Q: What does PBEsol give for ordered Mg0.5Cd0.5Ag (P4/mmm, No. 123) (remark: doubtful)?
A: The ⟨vF⟩ is 12.47 10⁵ m/s.

Q: What does HSE06 give for BaLa2Ir (R-3m) (+1% biaxial strain in the (0001) plane) (remark: doubtful)?
A: The ⟨vF⟩ is 3.526 10⁵ m/s.

Task: estimate the r2SCAN result for Ba2IrAu (R3m) (+1.2% biaxial strain in the (0001) plane).
Answer: ⟨vF⟩ 2.228 10⁵ m/s, ΔE vs. the undeformed cell 2.652 meV atom⁻¹ and half-trace of the in-plane stress tensor (compression negative) 1.072 GPa

Q: What does r2SCAN give for Pd2MnGa (Fm-3m) (at 20 GPa)?
A: The ⟨vF⟩ is 7.740 10⁵ m/s and the maximum local spin moment is 3.968 μ_B.

Task: estimate the r2SCAN+SOC result for B2 AgLa.
Answer: ⟨vF⟩ 5.331 10⁵ m/s

Task: estimate the MS2 result for Nb3Al (P4/mmm, No. 123) (remark: doubtful).
Answer: ⟨vF⟩ 3.387 10⁵ m/s

Task: estimate the WC result for BiTe (Fm-3m).
Answer: ⟨vF⟩ 11.89 10⁵ m/s

Task: estimate the PBEsol result for ZrSiC2 (Pmm2) (remark: doubtful).
Answer: ⟨vF⟩ 5.773 10⁵ m/s

Task: estimate the r2SCAN result for HfTiRuFe (P4mm, No. 99) (remark: doubtful).
Answer: ⟨vF⟩ 3.538 10⁵ m/s

Q: What does PBEsol give for ordered GaTe0.5S0.5 (P4/mmm, No. 123) (remark: doubtful)?
A: The ⟨vF⟩ is 9.018 10⁵ m/s.

Q: What does r2SCAN give for PuGe3 (Pm-3m, No. 221) (remark: not the ground state)?
A: The ⟨vF⟩ is 3.694 10⁵ m/s, the electron spin polarization in an energy window around EF is 39.28 % and the maximum local spin moment is 4.804 μ_B.

Q: What does PBEsol give for ZrTlAl2 (P4/mmm) (remark: doubtful)?
A: The ⟨vF⟩ is 5.827 10⁵ m/s.

Task: estimate the PBEsol result for CsCl-type FeSi (-1.5% [001] uniaxial strain) (remark: doubtful).
Answer: ⟨vF⟩ 1.680 10⁵ m/s

Task: estimate the AM05 result for TiFe2Ga (Fm-3m, No. 225) (under biaxial strain of +1.5% in the (001) plane).
Answer: ⟨vF⟩ 1.750 10⁵ m/s, electron spin polarization in an energy window around EF -76.79 % and maximum local spin moment 0.675 μ_B

Q: What does PBEsol give for TaMoIrRh (Pmmm, No. 47) (remark: doubtful)?
A: The ⟨vF⟩ is 5.611 10⁵ m/s.

Task: estimate the LDA result for Hg3Ag (Pmm2, No. 25) (in the Au3Ag lattice) (remark: doubtful).
Answer: ⟨vF⟩ 12.64 10⁵ m/s

Q: What does PBEsol give for V2C (P-3m1, No. 164) (remark: doubtful)?
A: The ⟨vF⟩ is 2.107 10⁵ m/s.

Task: estimate the LDA result for P (R-3m, No. 166) (remark: doubtful).
Answer: ⟨vF⟩ 6.110 10⁵ m/s

Task: estimate the PBEsol result for Au2InSn (P4/mmm, No. 123) (remark: doubtful).
Answer: ⟨vF⟩ 9.221 10⁵ m/s

Task: estimate the r2SCAN result for CuZn (Pmmn, No. 59) (remark: doubtful).
Answer: ⟨vF⟩ 11.79 10⁵ m/s

Task: estimate the PBEsol result for Ni3Mg (I4/mmm).
Answer: ⟨vF⟩ 1.741 10⁵ m/s, electron spin polarization in an energy window around EF -54.94 % and maximum local spin moment 0.422 μ_B

Q: What does PBEsol give for CeGa (Cmcm, No. 63)?
A: The ⟨vF⟩ is 0.674 10⁵ m/s, the electron spin polarization in an energy window around EF is 72.96 % and the maximum local spin moment is 0.591 μ_B.

Task: estimate the r2SCAN+rVV10 result for CsCl-type IrAl (under biaxial strain of -0.75% in the (111) plane) (remark: doubtful).
Answer: ⟨vF⟩ 4.750 10⁵ m/s

Q: What does LDA give for Au2AgSb (P4/mmm, No. 123) (remark: doubtful)?
A: The ⟨vF⟩ is 7.138 10⁵ m/s.